Calculated properties

With MACE-MPA-0 (machine-learned potential), we obtain for TiAlN2 in Pmmn, #59 a bulk modulus B0 of 247 GPa.